Calculated properties

formula & symmetry & case & functional & remark & surface energy per unit area [J/m²] \\
\hline
Ba₂Sr₆Ca(100) surface & C2/m, monoclinic & film thickness 12.6 Å & r2SCAN+SOC & doubtful: it includes the strain energy of another functional's geometry & 0.43 \\
VMnFeCo(110) surface & F4̄3m, cubic & film thickness 4.0 Å & SevenNet-l3i5 (machine-learned potential) & - & 2.27 \\
Zr₃TaC₂N₂(112̄0) surface & R3̄m, rhombohedral & film thickness 8.0 Å & r2SCAN meta-GGA & - & 3.15 \\
Ta₂AuAl(110) surface & P4mm, tetragonal & film thickness 10.1 Å & r2SCAN+SOC & doubtful: it includes the strain energy of another functional's geometry & 2.05 \\
HfTeH₂(112̄0) surface & R3m, rhombohedral & film thickness 5.3 Å & DFT-LDA & doubtful: it includes the strain energy of another functional's geometry & 0.97 \\
Nb₅Pd₂(100) surface & I4/mmm, tetragonal & film thickness 8.2 Å & r2SCAN+SOC & doubtful: it includes the strain energy of another functional's geometry & 2.46 \\
TaRu₂(101) surface & I4₁/amd, tetragonal & film thickness 7.6 Å & HSEsol & doubtful: it includes the strain energy of another functional's geometry & 3.40 \\
PdAsO₄(110) surface & I4₁md, tetragonal & film thickness 4.6 Å & DFT (PBEsol) & - & 0.57 \\
KTe(112̄0) surface & P6₃/mmc, hexagonal & film thickness 13.9 Å & r2SCAN+rVV10 & - & 0.34 \\
HgZn2S3 & P3m1 & (11-20) surface, 9.7 Å film & DFT (PBEsol) & - & 0.35 \\
HfTaGe(001) surface & P4/nmm, tetragonal & film thickness 22.2 Å & HSE06 hybrid DFT & doubtful: it includes the strain energy of another functional's geometry & 2.32 \\
Sc2Pt4AlSi & Amm2 & (010) surface, 8.8 Å film & optB88-vdW & doubtful: it includes the strain energy of another functional's geometry & 1.94 \\
YbTaO4 & P2/c & (010) surface, 5.3 Å film & HSE06 hybrid DFT & doubtful: it includes the strain energy of another functional's geometry & 0.62 \\
Ca₆ZnAl(100) surface & I4/mmm, tetragonal & film thickness 13.2 Å & SG4 & doubtful: it includes the strain energy of another functional's geometry & 0.63 \\
MgHgZnS3 & Imm2 & (010) surface, 8.0 Å film & HSE06 hybrid DFT & - & 0.40 \\
Ca₂Ni(010) surface & Pnma, orthorhombic & film thickness 7.9 Å & r2SCAN meta-GGA & - & 0.78 \\
VFeGa(110) surface & I4mm, tetragonal & film thickness 10.0 Å & MACE-MPA-0 (machine-learned potential) & - & 1.83 \\
VNi₅(110) surface & C2/m, monoclinic & film thickness 12.5 Å & SevenNet-l3i5 (machine-learned potential) & - & 2.41 \\
Ti₅PtZn₂(100) surface & I4/mmm, tetragonal & film thickness 7.6 Å & DFT (PBEsol) & - & 1.97 \\
CoPTe(100) surface & P2₁/c, monoclinic & film thickness 11.5 Å & HSE06 hybrid DFT & doubtful: it includes the strain energy of another functional's geometry & 0.63 \\
CsRbZn₂P₂(112̄0) surface & P3̄m1, trigonal & film thickness 10.2 Å & HSE06 hybrid DFT & - & 0.36 \\
CoIn₂(100) surface & Fddd, orthorhombic & film thickness 5.2 Å & HSE06 hybrid DFT & doubtful: it includes the strain energy of another functional's geometry & 0.12 \\
Ag2Al & P21/m & (010) surface, 10.4 Å film & DFT (PBEsol) & - & 1.17 \\
Fe₃CoNi₆(010) surface & P2₁/m, monoclinic & film thickness 4.0 Å & PET-OMat-S (machine-learned potential) & - & 2.03 \\